Compound, Functional, Remark, Result
MgTiO3(0001)/La2GeI2(0001) interface, r2SCAN+rVV10, -, work of separation (WoS) 0.280 J/m²; minimum atom–atom distance between film and substrate 3.21 angstrom; interface dipole potential 0.371 eV
"Ba3V2O8(0001) covered by Pt2Si(100), coincidence cell 4", r2SCAN+rVV10 with HSE06 band edges, this method failed a lab check: a barrier's change between two metals on one substrate, electron injection barrier 3.87 eV; hole injection barrier 1.47 eV
MoC(10-10)/MgGeO3(110) interface, r2SCAN+rVV10, -, minimum atom–atom distance between film and substrate 1.50 angstrom; interface dipole potential 1.41 eV
Pnna SnWO4(010) on 4H SiC(11-20), r2SCAN+rVV10 with HSE06 band edges, -, valence band discontinuity ΔEv (positive if higher in SnWO4) 0.636 eV; conduction band discontinuity ΔEc (positive if higher in SnWO4) -0.727 eV
BaSe(100)/FeSe2(010) interface, r2SCAN+rVV10, -, work of separation (WoS) 0.564 J/m²; minimum atom–atom distance between film and substrate 3.16 angstrom; interface dipole potential -1.30 eV
Ag2BaSnS4(001) covered by Nb3B2(100), r2SCAN+rVV10 with HSE06 band edges, this method failed a lab check: a barrier's change between two metals on one substrate, electron injection barrier 0.829 eV; hole injection barrier 0.492 eV
"SnWO4(010)/monoclinic HfZrO4(102) [ferroelectric hafnia (210)] interface, coincidence cell 2", r2SCAN+rVV10, -, work of separation (WoS) 0.860 J/m²; minimum atom–atom distance between film and substrate 2.09 angstrom; interface dipole potential -0.277 eV
Al4C3(0001) on a SnO2(101) substrate, r2SCAN+rVV10 with HSE06 band edges, -, valence band discontinuity ΔEv (positive if higher in Al4C3) 2.88 eV; conduction band discontinuity ΔEc (positive if higher in Al4C3) 2.17 eV
CaTiO3(100)/Sr2B2O5(001) interface, r2SCAN+rVV10, -, work of separation (WoS) 1.32 J/m²; minimum atom–atom distance between film and substrate 2.09 angstrom; interface dipole potential 1.89 eV
GaSb(100) on a ZnAl2Te4(100) substrate, r2SCAN+rVV10 with HSE06 band edges, -, valence band discontinuity ΔEv (positive if higher in GaSb) 0.898 eV; conduction band discontinuity ΔEc (positive if higher in GaSb) -0.684 eV
Sr2SnS4(100) on a Ba3SiO5(112) substrate, r2SCAN+rVV10 with HSE06 band edges, -, valence band discontinuity ΔEv (positive if higher in Sr2SnS4) -1.03 eV; conduction band discontinuity ΔEc (positive if higher in Sr2SnS4) -2.39 eV
MgPd(100)/tetragonal YSi2(001) interface, r2SCAN+rVV10, -, work of separation (WoS) 3.51 J/m²; minimum atom–atom distance between film and substrate 2.32 angstrom; contact potential across the interface 0.0258 eV
"AlP(110) on a KNdS2(10-11) substrate, coincidence cell 3", r2SCAN+rVV10 with HSE06 band edges, 4f levels left out, valence band discontinuity ΔEv (positive if higher in AlP) 0.967 eV; conduction band discontinuity ΔEc (positive if higher in AlP) 0.160 eV
"Ta(111)/Cs2SnCl6(111) interface, coincidence cell 3", r2SCAN+rVV10, this method failed a lab check: work of separation, work of separation (WoS) 1.64 J/m²
hexagonal MoTe2(0001)/Ba3Nb2O8(0001) interface, r2SCAN+rVV10, -, work of separation (WoS) 0.313 J/m²; minimum atom–atom distance between film and substrate 3.76 angstrom; interface dipole potential 0.635 eV
Cd(0001)/ε-TaN-type TaN(10−11), r2SCAN+rVV10, -, interfacial cleavage energy 1.51 J/m²; Wad (capped at 2γ_metal) 0.919 J/m²; wetting angle 0 °; equilibrium interfacial distance d0 2.07 angstrom
Re on amorphous SiO2, r2SCAN with HSE06 band edges, a learned potential made the glass; doubtful, hole injection barrier 5.01 eV
P63/mmc Ti2AlC(0001) on P63/mmc Ru(0001), r2SCAN+rVV10, -, work of separation (WoS) 5.53 J/m²; minimum atom–atom distance between film and substrate 2.45 angstrom; contact potential across the interface -0.325 eV
CdTe(110) on a CuAlSe2(110) substrate, r2SCAN+rVV10 with HSE06 band edges, -, valence band discontinuity ΔEv (positive if higher in CdTe) 0.0106 eV; conduction band discontinuity ΔEc (positive if higher in CdTe) -1.01 eV
Nb3B4(101)/In2O3(110) interface, r2SCAN+rVV10, this method failed a lab check: work of separation, work of separation (WoS) 2.92 J/m²
P63/m Si3N4(10-10) on Pnma Sb2S3(100), r2SCAN+rVV10 with HSE06 band edges, -, valence band discontinuity ΔEv (positive if higher in Si3N4) -0.344 eV; conduction band discontinuity ΔEc (positive if higher in Si3N4) 3.66 eV
hexagonal Si3N4(0001) on an YCuS2(001) substrate, r2SCAN+rVV10 with HSE06 band edges, -, valence band discontinuity ΔEv (positive if higher in Si3N4) 0.591 eV; conduction band discontinuity ΔEc (positive if higher in Si3N4) 3.73 eV
Cs(110)/Li3N(10-10) interface, r2SCAN+rVV10, this method failed a lab check: work of separation, work of separation (WoS) 0.187 J/m²
R-3m Pt3Te4(0001) on Fm-3m TiC(100), r2SCAN+rVV10, -, work of separation (WoS) 0.680 J/m²; minimum atom–atom distance between film and substrate 2.30 angstrom; contact potential across the interface 0.161 eV